{"compound": "Cs₅CuSb₂(11-20)", "space_group": "No. 166", "system": "9.5 Å thick film", "method": "HSE03", "EA [eV]": 1.78}
{"compound": "Na2ZrGe2O7", "space_group": "P-1", "system": "S substituting for O (site 4 of 7), 1 in 14", "method": "PBEsol", "calculated widest DOS gap near the Fermi level EF [eV]": 3.376, "calculated occupied-unoccupied gap [eV]": 3.376}
{"compound": "BiO₃Y", "space_group": "No. 148", "method": "r2SCAN", "ΔEf [eV per atom]": -2.57}
{"compound": "Hf2PtS3Se3", "space_group": "Cm", "system": "sheet, 1 layer", "method": "optB88-vdW", "calculated bandgap energy [eV]": 1.00}
{"compound": "Fe₂IrZr₃", "space_group": "No. 123", "system": "silver incorporated on the iridium sublattice, on 1 of 4 sublattice sites", "method": "HSE06", "DOS near EF (about ±0.4 eV) [states/eV per atom]": 0.531, "spin polarization near the Fermi level [%]": -2.70, "total spin magnetic moment of the cell [μB]": 11.13, "highest spin magnetic moment among all atomic sites [μB]": 2.821}
{"compound": "ordered BaCu₂Sn₀.₅Ge₁.₅", "space_group": "No. 115", "system": "neutral vacant barium site, 30-atom supercell", "method": "BEEF-vdW", "DOS near EF (about ±0.4 eV) [states/eV per atom]": 0.516}
{"compound": "β-MgMoO₄", "system": "tantalum incorporated on the magnesium sublattice (site 2 of 2), on 1 of 4 sublattice sites", "method": "r2SCAN", "length of lattice vector a [Å]": 10.25, "b-axis lattice constant [Å]": 9.237, "lattice constant c [Å]": 7.204, "average distance from the impurity site to the 6 nearest atoms [Å]": 1.999, "relative change in volume per atom [%]": 0.355}
{"compound": "triclinic Ag₂Mo₂O₇", "system": "mercury incorporated on the silver sublattice (5-fold site), on 1 of 8 sublattice sites", "method": "SCAN+rVV10", "remark": "doubtful: it includes the strain energy of another functional's geometry", "energy of substitution [eV]": 0.81}
{"compound": "In₂IrO₆(001)", "space_group": "No. 136", "system": "19.7 Å thick film", "method": "PBEsol", "DOS near EF (about ±0.2 eV) [states/eV per atom]": 0.591, "spin polarization near the Fermi level [%]": 6.42, "highest spin magnetic moment among all atomic sites [μB]": 0.109}
{"compound": "B₃CaN₅PSr₄", "space_group": "No. 6", "system": "widely separated impurity pair", "method": "LDA", "DOS near EF (about ±0.4 eV) [states/eV per atom]": 0.081}
{"compound": "Pb2CdSSe2", "space_group": "Imm2", "system": "(010) surface, 8.9 Å film", "method": "PBEsol", "EA [eV]": 3.68}
{"compound": "YZr2Ga", "space_group": "Cmcm", "system": "(110) surface, 12.5 Å film", "method": "r2SCAN", "surface energy γ [J/m2]": 1.57}
{"compound": "Sr2FeAlO6", "space_group": "P4/mmm", "system": "Si substituting for Al, 1 in 4", "method": "HSE12s", "remark": "doubtful", "total spin magnetic moment of the cell [μB]": 15}
{"compound": "Ag₅BiMg₄(110)", "space_group": "No. 123", "system": "4.8 Å thick film", "method": "r2SCAN", "surface energy γ [J/m2]": 0.72}
{"compound": "ordered Sn₀.₅Ge₀.₅O₂(001)", "space_group": "No. 47", "system": "9.8 Å thick film", "method": "mTASK", "E_vac − E_VBM [eV]": 6.75}
{"compound": "CaInNSr₂", "space_group": "No. 123", "system": "lead incorporated on the strontium sublattice, on 1 of 16 sublattice sites", "method": "r2SCAN", "length of lattice vector a [Å]": 5.318, "lattice constant c [Å]": 4.836, "average distance from the impurity site to the 2 nearest atoms [Å]": 2.815, "relative change in volume per atom [%]": -1.209}
{"compound": "CGe₄Si", "space_group": "No. 119", "system": "neutral silicon self-interstitial, 30-atom supercell, elemental reference states", "method": "r2SCAN", "defect formation enthalpy ΔHf [eV]": -0.10}
{"compound": "Ga₂InTe₃", "space_group": "No. 8", "system": "2D form, 1L", "method": "rVV10", "E_vac − E_VBM [eV]": 5.18}
{"compound": "In₂Sb₄Se₄Te₅", "space_group": "No. 8", "system": "2D form, 2 ML", "method": "PBEsol+D3(BJ)", "EA [eV]": 4.72}
{"compound": "CdSe₅Sn₄(100)", "space_group": "No. 87", "system": "9.3 Å thick film", "method": "TM", "remark": "doubtful: it includes the strain energy of another functional's geometry", "surface energy γ [J/m2]": 0.37}
{"compound": "Fe5GaGe2", "space_group": "I4/mmm", "method": "rev-vdW-DF2", "DOS near EF (about ±0.4 eV) [states/eV per atom]": 0.836, "spin polarization near the Fermi level [%]": 3.65, "highest spin magnetic moment among all atomic sites [μB]": 2.355}
{"compound": "Ag3PSe4", "space_group": "Pmn21", "method": "r2SCAN+rVV10", "calculated widest DOS gap near the Fermi level EF [eV]": 0.810, "calculated occupied-unoccupied gap [eV]": 0.810}
{"compound": "CsNaS₂Zn(001)", "space_group": "No. 15", "system": "8.2 Å thick film", "method": "HSE06", "calculated bandgap energy [eV]": 3.00}
{"compound": "Ta₃W₅", "space_group": "No. 229", "system": "zirconium incorporated on the tantalum sublattice, on 1 of 12 sublattice sites", "method": "HSE06", "energy of substitution [eV]": 1.16}
{"compound": "Hf4S5Se2Te", "space_group": "Cm", "method": "OFR2", "remark": "doubtful: the average over energy may be far from the value at the Fermi level itself, and can even change the other way", "DOS near EF (about ±0.4 eV) [states/eV per atom]": 0.129}
{"compound": "ordered CoGa₀.₈Al₀.₂(110)", "space_group": "No. 123", "system": "8.0 Å thick film", "method": "r2SCAN", "remark": "doubtful: it includes the strain energy of another functional's geometry", "surface energy γ [J/m2]": 1.81}
{"compound": "Pd₆Pt₂V", "space_group": "No. 69", "method": "PBEsol", "remark": "without LO-TO splitting", "highest Γ-point phonon frequency [cm-1]": 218}
{"compound": "Y2Ir3Ga", "space_group": "R-3m", "method": "PBEsol", "DOS near EF (about ±0.4 eV) [states/eV per atom]": 0.645}
{"compound": "Co₂Sc₂Si", "space_group": "No. 71", "method": "PBEsol", "calculated bandgap energy [eV]": 0.00}
{"compound": "Al₉CaSr₄", "space_group": "No. 166", "system": "neutral interstitial oxygen, 28-atom supercell, elemental reference states", "method": "r2SCAN", "defect formation enthalpy ΔHf [eV]": -4.61}
{"compound": "ReS₄W", "space_group": "No. 2", "method": "MACE-MPA-0 (machine-learned potential)", "remark": "doubtful: it includes the strain energy of another functional's geometry", "ΔEf [eV per atom]": -0.58}
{"compound": "ordered In₀.₄Al₀.₆P₀.₈Sb₀.₂", "space_group": "No. 160", "method": "PBEsol", "minimum optical phonon frequency ω_min at the Γ point (imaginary modes negative) [cm-1]": 39.91}